Calculated properties

DFT-PBEsol predicts that polar orthorhombic (Pca21) HfO2 with Be on 3.12% of the cation sites and compensating vacancies on 1.56% of the O sites ((111) film at 0% biaxial strain, one quasi-random Hf31BeO63 cell, uniform polarization reversal with the polar and spacer layers swapping roles) (remark: not checked against measurements; another path to the same state is lower) has a ferroelectric switching energy barrier of 87.1 meV per formula unit.
r²SCAN+rVV10 gives wz-Al0.67Sc0.33N:Zn,Ti with 8.33% Zn and 8.33% Ti as percentages of all cation sites (σ = 0, Al24Sc16Ti4Zn4N48 SQS (one configuration), lowest path found for P reversal of 48 f.u., no constraint on the path) (remark: not checked against measurements) a ferroelectric switching energy barrier of 39.1 meV per formula unit.
r²SCAN+rVV10 gives ZrO2 (polar orthorhombic Pca2₁) doped with In on 6.25% of the cation sublattice and charge-balanced by vacancies on 1.56% of O sites (+2% biaxially strained (001) film, disorder represented by a single Zr30In2O63 SQS, concerted polarization flip along the tetragonal pathway) (remark: not checked against measurements; the path passes a structure below both polar states; the tetragonal structure is no minimum here, so the path may pass by others) a ferroelectric switching energy barrier of 29.2 meV per formula unit.
HSE06 on r²SCAN+rVV10 geometries predicts that wurtzite ZnO with 8.33% Co on the cation sublattice (σ = 0, Zn44Co4O48 SQS (one configuration), homogeneous P reversal, wurtzite → h-BN-like → inverted wurtzite) (remark: not checked against measurements; a structure has almost no gap, so the k-mesh may be too coarse) has a ferroelectric switching energy barrier of 133.7 meV per formula unit.
DFT-PBEsol predicts that wurtzite ZnO with Se on 2.08% of the anion sites (stress-free, Zn48O47Se cell, uniform polarization reversal through the layered hexagonal structure) (remark: not checked against measurements) has a ferroelectric switching energy barrier of 130.4 meV per formula unit, an energy of the switched state referenced to the as-built state, dopants staying on the same sites of 0.0 meV per formula unit and a ½ΔP on switching, c-axis component of 84.9 μC cm⁻².
r²SCAN+rVV10 predicts that polar orthorhombic (Pca21) ZrO2 with C on 3.12% of the anion sites and compensating vacancies on 3.12% of the O sites (stress-free, Zr32C2O60 cell, lowest unconstrained path found for polarization reversal in 32 formula units) (remark: not checked against measurements; its saddle is one of uniform reversal) has a ferroelectric switching energy barrier of 44.5 meV per formula unit.
HSE06 on r²SCAN+rVV10 geometries predicts that wz-AlN:Mg,Ti with 16.7% Mg and 16.7% Ti as percentages of all cation sites (Al32Mg8Ti8N48 SQS (one configuration), (0001) film strained biaxially by -3%, homogeneous +P to -P or reverse switching through the layered hexagonal structure) (remark: not checked against measurements) has a ferroelectric switching energy barrier of 495.0 meV per formula unit.
HSE06 on r²SCAN+rVV10 geometries gives HfO2 (polar orthorhombic Pca2₁) doped with Nd on 6.25% of the cation sublattice and charge-balanced by vacancies on 1.56% of O sites (ε = 0% (biaxial), (001) film, Hf30Nd2O63 SQS supercell, uniform P reversal, spacer and polar layers trading places) (remark: not checked against measurements) a ferroelectric switching energy barrier of 41.0 meV per formula unit.
r²SCAN+rVV10 predicts that (Mg, Hf)-codoped wurtzite AlN (25% and 25% of cation sites, respectively) with consecutive basal planes filled in turn by the dopants (stress-free Al24Mg12Hf12N48 supercell, coherent polarization reversal via the layered hexagonal structure) (remark: not checked against measurements) has a ferroelectric switching energy barrier of 51.2 meV per formula unit, an energy of the switched state referenced to the as-built state, dopants staying on the same sites of 0.0 meV per formula unit and a ½ΔP on switching, c-axis component of 118.7 μC cm⁻².
DFT-PBEsol gives Hf0.75Zr0.25O2 (polar orthorhombic Pca2₁) doped with Mg on 3.12% of the cation sublattice and charge-balanced by vacancies on 1.56% of O sites (stress-free cell, one SQS of composition Hf23Zr8MgO63, uniform +P to -P reversal, polar ↔ spacer layers) (remark: not checked against measurements; another path to the same state is lower) a ferroelectric switching energy barrier of 98.3 meV per formula unit.
HSE06 on r²SCAN+rVV10 geometries predicts that wz-AlN:Mg,Si with 16.7% Mg and 16.7% Si as percentages of all cation sites (Al32Mg8Si8N48 SQS (one configuration), (0001) film strained biaxially by -1%, homogeneous +P to -P or reverse switching through the layered hexagonal structure) (remark: not checked against measurements) has a ferroelectric switching energy barrier of 502.9 meV per formula unit.
DFT-PBEsol predicts that polar orthorhombic (Pca21) ZrO2 with Er on 6.25% of the cation sites and compensating vacancies on 1.56% of the O sites ((111) film at -2% biaxial strain, one quasi-random Zr30Er2O63 cell, lowest unconstrained path found for polarization reversal in 32 formula units) (remark: not checked against measurements) has a ferroelectric switching energy barrier of 21.9 meV per formula unit.